Calculations on BiNi2TiO6 (bismuth nickel titanium oxide) (space group Pnma, orthorhombic) with r²SCAN+U+rVV10 yield a mass per unit volume of 7.01 g cm⁻³ and an E_compound − E_competing phases of 66 meV atom⁻¹.
With r²SCAN+rVV10, we obtain for the (0 1 0) surface of CdAlSbSe (space group Pca2_1, orthorhombic) a surface energy per unit area of 0.4 J/m^2.